Relaxed structures from a DFT study of Zn on Ga's site next to Zn on Ga's site in GaN (P63mc)

They can include metastable forms, forms that only their symmetry keeps from distorting, and reference structures, such as a clean host or a free molecule. Many lattices were held, and may come from another functional. Learned potentials proposed many of the starting structures, and made any amorphous part.

A supercell with the defect (76 Ga, 78 N and 2 Zn atoms, charge -1, net moment 1 μB), relaxed in HSE06:
156
Lattice="11.1438 -2.7574 5.1846 -1.592 -8.2721 10.3692 6.3679 -5.5148 -10.3692" pbc="T T T"
N 7.96 -6.439 -8.412
Ga 6.368 -7.35 -7.778
N 6.367 -7.352 -5.824
N 9.554 -7.354 -5.822
N 12.741 -7.354 -5.822
N 4.769 -4.602 -5.809
Ga 6.367 -9.189 -5.188
Ga 4.774 -6.436 -5.181
Ga 7.96 -6.438 -5.176
Ga 11.149 -6.437 -5.182
N 6.367 -9.185 -3.248
N 9.555 -9.19 -3.238
N 12.736 -9.194 -3.231
N 15.919 -9.194 -3.23
N 4.774 -6.437 -3.227
N 7.961 -6.438 -3.223
N 11.146 -6.438 -3.229
N 3.181 -3.681 -3.229
N 6.366 -3.677 -3.228
Ga 4.779 -10.101 -2.581
Ga 7.955 -10.101 -2.58
Ga 11.139 -10.111 -2.592
Ga 14.329 -10.11 -2.594
Ga 6.368 -7.357 -2.584
Ga 9.553 -7.357 -2.588
Ga 12.741 -7.354 -2.595
Ga 15.935 -7.351 -2.588
Ga 4.776 -4.598 -2.593
Ga 7.96 -4.596 -2.596
N 6.365 -12.956 -0.705
N 4.783 -10.029 -0.665
N 7.953 -10.03 -0.664
N 11.139 -10.11 -0.638
N 14.326 -10.111 -0.64
N 12.737 -7.354 -0.639
N 3.174 -7.337 -0.638
N 6.369 -7.32 -0.635
N 9.562 -7.338 -0.636
N 4.776 -4.592 -0.638
N 7.965 -4.589 -0.641
N 11.147 -4.594 -0.646
N 3.188 -1.854 -0.64
Ga 11.122 -11.954 -0.001
Zn 4.763 -11.892 0.04
Zn 7.976 -11.892 0.044
Ga 14.324 -11.948 -0.001
Ga 3.199 -9.185 -0.006
Ga 6.368 -9.177 -0.006
Ga 9.537 -9.186 -0.003
Ga 12.73 -9.195 -0.001
Ga 4.774 -6.431 -0.002
Ga 7.964 -6.428 -0.002
Ga 11.148 -6.43 -0.002
Ga 14.329 -6.437 0.001
Ga 3.185 -3.684 0
Ga 6.371 -3.678 -0.001
Ga 1.593 -0.951 0.006
N 14.323 -11.947 1.946
N 9.556 -3.68 1.945
N 9.554 -14.71 1.957
N 11.14 -11.953 1.955
N 4.78 -11.948 2.037
N 7.955 -11.949 2.039
N 3.187 -9.189 1.954
N 6.368 -9.183 1.959
N 9.549 -9.191 1.957
N 12.732 -9.194 1.953
N 1.591 -6.433 1.953
N 4.775 -6.431 1.955
N 7.961 -6.431 1.955
N 11.144 -6.436 1.953
N 3.184 -3.678 1.954
N 6.371 -3.678 1.954
Ga 6.367 -12.861 2.606
Ga 9.538 -12.866 2.598
Ga 12.735 -12.868 2.59
Ga 4.784 -10.118 2.597
Ga 7.952 -10.118 2.599
Ga 11.136 -10.115 2.588
Ga 14.325 -10.114 2.594
Ga 3.185 -7.355 2.589
Ga 6.368 -7.354 2.59
Ga 9.55 -7.357 2.59
Ga 12.734 -7.357 2.592
Ga 1.592 -4.595 2.589
Ga 4.778 -4.595 2.591
Ga 7.965 -4.594 2.593
Ga 11.146 -4.596 2.587
Ga 3.185 -1.836 2.593
Ga 6.371 -1.836 2.592
N 14.309 -15.662 4.519
N 12.743 -12.868 4.545
N 1.596 -10.115 4.539
N 11.141 -10.113 4.547
N 3.183 -7.351 4.544
N 6.365 -7.352 4.547
N 9.55 -7.357 4.547
N 12.732 -7.354 4.547
N 1.593 -4.593 4.54
N 4.778 -4.594 4.544
N 7.959 -4.605 4.547
N 11.14 -4.611 4.543
N 6.368 -12.879 4.575
N 9.561 -12.873 4.561
N 4.776 -10.103 4.562
N 7.957 -10.104 4.564
Ga 12.758 -14.711 5.179
Ga 4.775 -11.95 5.18
Ga 7.961 -11.951 5.179
Ga 11.151 -11.955 5.184
Ga 3.184 -9.192 5.184
Ga 6.365 -9.189 5.192
Ga 9.549 -9.195 5.185
Ga 12.73 -9.191 5.183
Ga 1.594 -6.43 5.18
Ga 4.775 -6.433 5.183
Ga 7.957 -6.437 5.184
Ga 11.139 -6.441 5.184
Ga 3.186 -3.676 5.183
Ga 6.373 -3.678 5.183
Ga 9.555 -3.673 5.182
N 12.74 -14.711 7.136
N 11.149 -11.95 7.14
N 7.962 -11.948 7.14
N 3.178 -9.195 7.134
N 6.365 -9.189 7.147
N 9.553 -9.192 7.14
N 1.592 -6.429 7.129
N 4.773 -6.433 7.134
N 7.957 -6.436 7.139
N 11.142 -6.435 7.138
Ga 0 -7.36 7.74
Ga 9.553 -12.87 7.77
Ga 12.746 -12.872 7.769
Ga 1.59 -10.112 7.774
Ga 4.77 -10.111 7.778
Ga 7.958 -10.111 7.775
Ga 11.145 -10.111 7.774
Ga 3.177 -7.355 7.783
Ga 6.361 -7.351 7.779
Ga 9.55 -7.353 7.774
N 4.778 -10.119 9.732
N 7.961 -10.107 9.728
N 11.145 -10.109 9.727
N 3.204 -7.39 9.707
N 6.364 -7.351 9.731
N 9.55 -7.35 9.725
Ga 11.148 -11.954 10.354
Ga 7.964 -11.946 10.363
Ga 3.182 -9.189 10.368
Ga 6.364 -9.19 10.366
Ga 9.551 -9.187 10.364
N 11.144 -11.963 12.299
N 6.369 -9.191 12.317
N 9.551 -9.186 12.312
Ga 7.966 -10.111 12.964
